Simulation summary

amorphous Al2O3 with 7.2 F per nm², reaction Al* + 3 F* + H(Me2amd)(g) → Al vacancy + AlF2(Me2amd)(g) + HF(g) (Me2amd = N,N'-dimethylacetamidinate) at a top Al atom (originally bonded to 2 O and 2 F), 1.11 nm² cell by RPBE//r²SCAN+rVV10 (remark: r2SCAN+rVV10 missed its lab check on which materials etch; one patch of a glass that a learned potential made; the surface is metastable, as it has a lower form) -> overall reaction energy per atom removed 1.50 eV
CoCl2(10-14), reaction Co* + 2 Cl* + H2(g) → Co vacancy + CoHCl(g) + HCl(g) at a top Co atom (originally bonded to 5 Cl), 1.49 nm² cell by r²SCAN+rVV10 (remark: this method missed its lab check on which materials etch; a structure isn't fully relaxed) -> overall reaction energy per atom removed 4.56 eV
fluorinated monoclinic HfO2(-111), with 18.3 F per nm², reaction Hf* + 4 F* + 4 HCOOH(g) → Hf vacancy + Hf(HCOO)4(g) + 4 HF(g) at a top Hf atom (originally bonded to already come out onto the surface, 6.3 Å from its site, and has 6 F), in a rebuilt form of the surface, 1.31 nm² cell by RPBE//r²SCAN+rVV10 (remark: r2SCAN+rVV10 missed its lab check on which materials etch; the surface has many rebuilt forms, and lower ones may exist; the surface is metastable, as it has a lower form) -> overall reaction energy per atom removed 2.75 eV
CuCl$_{2}$ (001), reaction Cu* + 2 Cl* + 2 HBr(g) → Cu vacancy + CuBr2(g) + 2 HCl(g) at a top Cu atom (originally bonded to 4 Cl), 1.67 nm^2 surface supercell by HSE06-D3(BJ)//r²SCAN+rVV10 (remark: r2SCAN+rVV10 missed its lab check on which materials etch; a lower magnetic state may exist; its electronic state is in doubt) -> overall reaction energy per atom removed 3.26 eV
α-AlF$_{3}$ (11-20), reaction Al* + 3 F* + 3 CH4(g) → Al vacancy + Al(CH3)3(g) + 3 HF(g) at a top Al atom (originally bonded to 5 F), 1.39 nm^2 surface supercell by RPBE//r²SCAN+rVV10 (remark: r2SCAN+rVV10 missed its lab check on which materials etch) -> overall reaction energy per atom removed 7.84 eV
ZrF$_{4}$ bulk [C2/c], etch reaction ZrF4(s) + 2 THF(g) → ZrF4(THF)2(g) by r²SCAN+rVV10 -> overall reaction energy per atom removed 0.62 eV
bulk GaF3 [R-3c], etch reaction GaF3(s) + 2 CH4(g) → GaF(CH3)2(g) + 2 HF(g) by r²SCAN+rVV10 -> overall reaction energy per atom removed 4.55 eV
(100) ScF$_{3}$ at the fivefold site, reaction Sc* + 3 F* + 3 SiBr4(g) → Sc vacancy + ScBr3(g) + 3 SiFBr3(g) at a top Sc atom (originally bonded to 5 F), 1.62 nm^2 surface supercell by HSE06-D3(BJ)//r²SCAN+rVV10 (remark: r2SCAN+rVV10 missed its lab check on which materials etch; the vacancy's form may be peculiar to r2SCAN+rVV10) -> overall reaction energy per atom removed 4.71 eV
bare wurtzite ZnO(10-10), reaction Zn* + 2 HCl(g) + 2 CH3CN(g) → Zn vacancy holding 2 H + ZnCl2(CH3CN)2(g) at a top Zn atom (originally bonded to 3 O), 1.34 nm² cell by r²SCAN+rVV10 (remark: not checked against measurements) -> overall reaction energy per atom removed -2.37 eV
rutile-structured SnO$_{2}$(110) after surface fluorination to 9.3 F/nm², reaction Sn* + 4 F* + CH3OH(g) → Sn vacancy + SnF3(OCH3)(g) + HF(g) at a top Sn atom (originally bonded to 5 O and 1 F), 1.29 nm^2 surface supercell by rev-vdW-DF2//r²SCAN+rVV10 (remark: r2SCAN+rVV10 missed its lab check on which materials etch; its electronic state is in doubt; sensitive to the slab's thickness) -> overall reaction energy per atom removed 4.87 eV
fluorinated β-Ga2O3(010), with 11.6 F per nm², reaction Ga* + 3 F* + 2 Hhfac(g) → Ga vacancy + GaF(hfac)2(g) + 2 HF(g) at a top Ga atom (originally bonded to 3 F and 2 O), 1.37 nm² cell by rev-vdW-DF2//r²SCAN+rVV10 (remark: r2SCAN+rVV10 missed its lab check on which materials etch; the surface is metastable, as it has a lower form) -> overall reaction energy per atom removed 3.20 eV
bulk Cu [Fm-3m], etch reaction Cu(s) + 2 Hhfac(g) → Cu(hfac)2(g) + H2(g) by rev-vdW-DF2//r²SCAN+rVV10 (remark: only r2SCAN+rVV10 has a lab check's verdict) -> overall reaction energy per atom removed 1.05 eV
bulk HfF4 [C2/c], etch reaction HfF4(s) + 2 pyridine(g) → HfF4(py)2(g) (py = pyridine) by ωB97M-V//r²SCAN+rVV10 (remark: only r2SCAN+rVV10 has a lab check's verdict) -> overall reaction energy per atom removed 0.48 eV
bare a-HfO$_{2}$, reaction Hf* + 4 CH3COOH(g) → Hf vacancy holding 4 H + Hf(CH3COO)4(g) at a top Hf atom (originally bonded to 5 O), 1.19 nm^2 surface supercell by rev-vdW-DF2//r²SCAN+rVV10 (remark: r2SCAN+rVV10 missed its lab check on which materials etch; one patch of a glass that a learned potential made) -> overall reaction energy per atom removed -3.19 eV
LaF$_{3}$ (0001), reaction La* + 3 F* + 2 Al(CH3)3(g) → La vacancy + LaF(CH3)2(g) + 2 AlF(CH3)2(g) at a top La atom (originally bonded to 9 F), 1.33 nm^2 surface supercell by r²SCAN+rVV10 (remark: this method missed its lab check on which materials etch) -> overall reaction energy per atom removed 7.70 eV
amorphous HfF4, reaction Hf* + 4 F* + pyridine(g) → Hf vacancy + HfF4(py)(g) (py = pyridine) at a top Hf atom (originally bonded to 6 F), 1.39 nm² cell by rev-vdW-DF2//r²SCAN+rVV10 (remark: not checked against measurements; one site of one small amorphous model) -> overall reaction energy per atom removed 1.17 eV